Calculated properties

Q: What does r²SCAN give for Sc3InB4 in Pmmm?
A: The mean Bader charge (Sc) is 1.53 e, the mean Bader charge (In) is -0.79 e and the mean Bader charge (B) is -0.95 e.

Task: estimate the r²SCAN result for TaIrGa in P-6m2.
Answer: mean Bader charge (Ta) 1.31 e, mean Bader charge (Ir) -1.40 e and mean Bader charge (Ga) 0.09 e

Task: estimate the r²SCAN result for tetragonal CuPt₉Sb₂ in P4/mmm, No. 123.
Answer: mean Bader charge (Pt) -0.29 e, mean Bader charge (Cu) 0.45 e and mean Bader charge (Sb) 1.08 e

Q: What does r²SCAN give for MoSi in P213?
A: The mean Bader charge (Mo) is 0.29 e and the mean Bader charge (Si) is -0.29 e.